anatase (TiO2), Al_Ti-H_i, charge +1, spin 1/2, about Cs symmetry, nucleus: Ti with 6 O at 1.87 to 2.35 Å, 2.35 Å from the atom with the most spin
functional: DFT-HSE06
remark: a lower, rearranged state exists
isotropic ⁴⁷Ti hyperfine coupling a: 1.36 MHz
axial ⁴⁷Ti hyperfine coupling b (A∥ = a + 2b): -0.02 MHz
quadrupole coupling eQVzz/h of ⁴⁷Ti: 34.6 MHz
field-gradient asymmetry η: 0.04
net spin on the atom (in its Voronoi cell): -0.008 electrons
net p spin on the atom (in its PAW sphere): -0.002 electrons

ferroelectric orthorhombic HfO2, Ti_Hf-O_i, charge -1, spin 1/2, about C1 symmetry, nucleus: Ti with 7 O at 1.86 to 2.44 Å, part of the defect, 2.96 Å from the atom with the most spin
functional: r2SCAN on HSE06 geometries
remark: transition-metal guests' couplings missed their lab check; this charge is never the stable one; the electron may be partly the host's own; in a test radical the isotropic part was over 25% off the all-electron value
isotropic ⁴⁷Ti hyperfine coupling a: 2.86 MHz
axial ⁴⁷Ti hyperfine coupling b (A∥ = a + 2b): 0.18 MHz

HfSiO4 (I41/amd), Ti on Hf's site, charge -2, spin 1, about Cs symmetry, nucleus: Ti with 8 O at 2.12 to 2.71 Å, part of the defect and with the most spin
functional: r2SCAN on HSE06 geometries
remark: transition-metal guests' couplings missed their lab check; much of the isotropic part may be the PAW potential's error; the orbital term is left out, and may be large; in a test radical the isotropic part was over 25% off the all-electron value
isotropic ⁴⁷Ti hyperfine coupling a: 23.1 MHz

B1 MgO, Ga_Mg-Ti_Mg, charge 0, spin 1/2, about C2v symmetry, nucleus: Ti with 6 O at 2.05 to 2.34 Å, part of the defect and with the most spin
functional: PBEsol on HSE06 geometries
remark: transition-metal guests' couplings missed their lab check; this charge is never the stable one; much of the isotropic part may be the PAW potential's error; the orbital term is left out, and may be large
isotropic ⁴⁷Ti hyperfine coupling a: 27.8 MHz